Computed values

Task: estimate the PBE0-D3(BJ)//ωB97X-D3(BJ) result for gaseous Al(SH) (name: (sulfanyl)aluminium) (remark: not checked against measurements; more diffuse functions might bind the anion more).
Answer: AEA 0.43 eV and VDE of the anion 0.47 eV

Task: estimate the r²SCAN + one-dimensional multiphonon theory with HSE06 coupling result for the V$_{\mathrm{O}}$–Al$_{\mathrm{Ga}}$ center in ZnGaInO$_{4}$ (space group P2/m, no. 10) (ordered-cation cell, O site, neighbours 1 Ga + 3 In, d$_{avg}$ = 2.15 Å, M = 1 μB (q = +1), M = 0 μB (q = 0), metastable at q = 0) (remark: one charge is never the lowest (negative U); the pair isn't bound at some charges; one charge would lose its carrier to a band; other routes probably dominate; such values missed their lab check badly, and real capture can be far faster).
Answer: hole capture cross-section σ$_{p}$ at 300 K via direct multiphonon emission, defect charge q = 0 before capture 3.6e-22 cm²

Q: What does r²SCAN give for polar orthorhombic (Pca21) HfO2 ((111) film at +3% biaxial strain, uniform polarization reversal with the polar and spacer layers swapping roles) (remark: not checked against measurements)?
A: The ferroelectric switching barrier is 23.3 meV per formula unit and the ½ΔP on switching, c-axis component is 41.3 μC/cm².

Q: What does LAK on r²SCAN geometries give for a Ga atom (bonded to 5 O; 3.41 Å from the defect) at interstitial H (charge -1; as H on metal; nearest metals In at 2.0 Å, In at 2.0 Å, In at 2.5 Å, In at 3.0 Å and Zn at 3.1 Å) in amorphous phase of In-Ga-Zn-O with 10:1:1 cation stoichiometry (remark: such values missed their lab check; a learned potential made the glass; usually not the lowest form at this charge)?
A: The ⁷¹Ga NMR quadrupolar coupling parameter C_Q is 12.6 MHz.

Task: estimate the CCSD(T)//PBE0-D3(BJ) result for the gas-phase reaction Zr(SiMe3)Cl3 → ZrCl3 + SiMe3 (remark: not checked against measurements).
Answer: bond dissociation enthalpy (BDE) at 298 K 235.8 kJ/mol

Q: What does ωB97M-V/SMD//B3LYP-D4 give for the aqueous reaction with reactants Si(OH)$_{3}$(CH$_{3}$) and NH$_{2}$OH and products CH$_{4}$ and Si(OH)$_{3}$(ONH$_{2}$) (pure water as a continuum only, non-dissociated solutes at 1 mol/L) (remark: checked against only a few measurements)?
A: The free energy of reaction ΔG$_{r}$ (T = 25 °C) is -85.2 kJ/mol and the ΔE$_{elec}$ of reaction is -86.6 kJ/mol.

Task: estimate the HSE06 result for a Re$_{\mathrm{i}}$ center in diamond cubic Si (charge -1, spin 1, about Td symmetry, nucleus: Si with 4 Si at 2.35 to 2.38 Å and 1 Re at 2.71 Å, 2.71 Å from the atom with the most spin, mean of 6 alike) (remark: sensitive to the k-mesh; rough, as it's sensitive to the k-mesh; the isotropic part lacks core polarization).
Answer: isotropic HFCC of ²⁹Si 13.0 MHz and b(²⁹Si) (A∥ = a + 2b) -0.58 MHz

Q: What does r²SCAN give for a Zn atom (bonded to 5 O; 3.24 Å from the defect) at interstitial H (charge -1; as H on metal; nearest metals Ga at 1.8 Å, In at 2.1 Å, Zn at 2.6 Å, Zn at 2.7 Å and In at 3.0 Å) in amorphous phase of In-Ga-Zn-O with 2:1:1 cation stoichiometry (remark: not checked against measurements; a learned potential made the glass; usually not the lowest form at this charge; without the cell's charged background, about 0.2 eV higher per unit of positive charge; with the core hole its sign may differ)?
A: The initial-state Zn 1s core-level shift (CLS) from the mean Zn binding energy in the defect-free film is -0.06 eV and the initial-state Zn 1s core-level binding energy shift relative to the same atom in the defect-free structure is 0.01 eV.

Q: What does LDA give for orthorhombic Pca2₁ Hf$_{0.5}$Zr$_{0.5}$O$_{2}$ (+1% biaxially strained (111) film, disorder represented by a single Hf$_{16}$Zr$_{16}$O$_{64}$ SQS, concerted polarization flip, polar and spacer layers exchanging roles) (remark: not checked against measurements)?
A: The ½ΔP on switching, c-axis component is 54.4 μC/cm².

Task: estimate the optB88-vdW//rev-vdW-DF2 result for *NH$_{3}$ → *NH$_{2}$ + *H on Mo(110) predosed with bromine to 3.6 atoms nm⁻² (periodic surface cell of 1.12 square nanometres) (remark: the same calculation in rev-vdW-DF2 missed its lab check on clean surfaces' barriers).
Answer: activation energy from the adsorbed reactant 0.78 eV, reverse reaction barrier with respect to separately adsorbed products 1.55 eV and transition-state energy relative to that on the clean surface, both referenced to the gas phase -0.03 eV

Task: estimate the r²SCAN+rVV10 on rev-vdW-DF2 geometries result for an ordered monolayer of the aminosilane C14H16F17NSi (O-H* + R-SiMe2(NMe2) → O-SiMe2R* + HNMe2, R = 1H,1H,2H,2H-perfluorodecyl) on OH-terminated α-quartz SiO$_{2}$(0001) with 9.7 geminal OH groups per nm² (2.44 molecules/nm², 2 per cell) (remark: not checked against measurements).
Answer: average reaction energy per adsorbate (uncoated surface and gas as reference, negative = favourable) -1.23 eV

Q: What does LC-ωPBE-D3(BJ)/SMD//B3LYP-D4 give for the aqueous cleavage of the Sn-O bond of Sn(CH3)(OH)2-OSn(OH)2CH3 (a cluster model of a tin-oxo resist) by acetic acid (3 additional explicit H₂O, etchant at 1 mol L⁻¹, path starting with binding of the new group at the metal center) (remark: this method missed its lab check; no saddle was found, so a constrained structure stands in for it; includes the metal's uptake of water; the metal may hold too few waters; forms with a further bridge, which can be much lower, were left out)?
A: The ΔG‡(TS1) vs. separated reactants (Sn–O formation, 25 °C) is 3.3 kJ/mol and the Gibbs energy of the second transition state relative to the separated reactants (Sn-O forms and Sn-O breaks, 25 °C) is -4.5 kJ/mol.

Q: What does scalar-relativistic r²SCAN give for an isolated pair of neutral C and Lu atoms (lowest electronic state found, spin-unrestricted)?
A: The N↑ − N↓ at 0.6 Å separation is 1, the N↑ − N↓ at 0.7 Å separation is 1, the N↑ − N↓ at 0.8 Å separation is 1, the N↑ − N↓ at 0.9 Å separation is 1, the N↑ − N↓ at 1 Å separation is 1 and the N↑ − N↓ at 1.1 Å separation is 1.

Q: What does transition-state theory on optB88-vdW//r²SCAN+rVV10 (no better than guessing on published processes) give for the initial uptake of (ethylcyclopentadienyl)(pyrrolyl)ruthenium with no inhibitor on clean Ru(0001) vs. amorphous HfO$_{2}$ with 6.7 OH/nm² (at 10 Pa precursor) (remark: r2SCAN+rVV10 missed its lab check on sticking probabilities; first steps on ideal surfaces, not a film's selectivity; one patch of a glass that a learned potential made; this approach missed its lab check on selectivity; uptake on HfO2 may be too high; uptake on Ru(0001) may be too high)?
A: The log10 of the ratio of the uptake rate on Ru(0001) to that on HfO$_{2}$ at 150 °C is 0.0.

Task: estimate the CCSD(T)//ωB97X-D3(BJ) result for the gas-phase dissociative ionization e⁻ + InCl3 → InCl2 + Cl⁺ + 2 e⁻ (remark: not checked against measurements).
Answer: thermochemical reaction threshold ΔE(0 K) 16.58 eV

Q: What does RPBE//rev-vdW-DF2 give for the reaction SiHCl3* → SiCl3* + H* on Si/Ti-terminated C54-TiSi2(131) (axes a < b < c) (remark: not checked against measurements)?
A: The ΔE of reaction with adsorbates at infinite separation is -1.06 eV.

Q: What does r²SCAN+rVV10 give for Sb_2/ML-MoS$_{2}$ (ML = monolayer) (not reacted with the substrate) (remark: this method missed its lab check)?
A: The energy of the heaped or upright form less the flat-lying form is 0.06 eV.

Task: estimate the PBEsol on HSE06 geometries result for the model's 36 Ge atoms bonded to two Ge and two Si in the Si0.5Ge0.5 in a stack of SiO$_{2}$/Si$_{0.5}$Ge$_{0.5}$(001) strained to Si (remark: atoms' shifts narrowly missed their lab check; one small model of the interface; the alloy is an ordered stand-in).
Answer: mean initial-state ΔBE(Ge 2p) relative to the Si$_{0.5}$Ge$_{0.5}$ interior average 0.00 eV, lowest value of the initial-state Ge 2p core-level shift (CLS) with the mean line inside the Si$_{0.5}$Ge$_{0.5}$ set to zero -0.12 eV and maximum germanium 2p binding-energy shift neglecting final-state relaxation, relative to the Si$_{0.5}$Ge$_{0.5}$-interior mean 0.12 eV

Q: What does ωB97M-V without VV10//ωB97X-D3(BJ) give for gaseous HfBr (name: hafnium monobromide)?
A: The μ is 1.98 D.

Q: What does optB88-vdW//r²SCAN+rVV10 give for the reaction Ru(tmm)(CO)3 → C7H5O3Ru* + H* (by C-H scission; Ru(tmm)(CO)3 = tricarbonyl(trimethylenemethane)ruthenium) at a full inhibitor layer of C6H6 (bound by C6H6 → C6H6*; 2.5 per nm²) on bare Ru(0001) (1.57 nm² cell) (remark: not checked against measurements; an inhibitor lifts off the surface, over an unknown barrier; includes a rearrangement of the surface; the inhibitors move aside, over an unknown barrier; the top may be a constrained point on the way into the layer)?
A: The E$_{TS}$ − E(separated reactants) is 0.25 eV and the ΔE$_{TS}$ = E$_{TS}$(with inhibitor) − E$_{TS}$(without inhibitor), best site on each surface is 2.97 eV.

Task: estimate the HSE06 on r²SCAN geometries result for an O atom (bonded to 3 Ga; 3.41 Å from the defect) at interstitial H (charge -1; as a hydroxyl; nearest metals Ga at 2.4 Å, Ga at 2.4 Å, Ga at 2.5 Å, In at 2.7 Å and In at 2.9 Å) in amorphous phase of In-Ga-Zn-O with 1:4:1 cation stoichiometry (remark: such values missed their lab check; a learned potential made the glass; metals trap two of the electrons, and in HSE06 such forms are almost never as stable as charge +1; includes a lasting rearrangement of the glass).
Answer: oxygen-17 quadrupolar coupling C_Q 4.58 MHz

Task: estimate the harmonic transition-state theory on rev-vdW-DF2 result for the reaction Mo((CH3)3CNH)((CH3)3CN)(NH2)* → Mo((CH3)3CNH2)((CH3)3CN)(NH)* on Mo/N-terminated β-Mo2N(001) (remark: this method missed its lab check on barriers).
Answer: decadic logarithm of the backward rate coefficient in s⁻¹ at 300 °C 7.8

Q: What does B3LYP-D4/C-PCM with no outer waters give for Ti(C$_{6}$H$_{5}$O$_{2}$)(OH)(H$_{2}$O)$_{4}$²⁺ (aq) (octahedral, singlet, ligand bound by 1 phenolic O, protonated at phenolic O; ligand, in any protonation state: catecholate)?
A: The largest harmonic vibrational wave number ν̃ is 3805 1/cm.

Q: What does LDA give for tetragonal Hf$_{0.5}$Zr$_{0.5}$O$_{2}$ in P42/nmc with Y at 6.25% of the cation sites, compensating O vacancies at 1.56% and non-compensating O vacancies at 1.56% of the O sites (fully relaxed Hf$_{15}$Zr$_{15}$Y$_{2}$O$_{62}$ supercell, one special quasi-random structure) (remark: not checked against measurements)?
A: The smallest pseudocubic lattice constant is 5.032 Å, the length of the middle pseudocubic axis is 5.038 Å and the long-axis lattice parameter of the pseudocubic cell is 5.087 Å.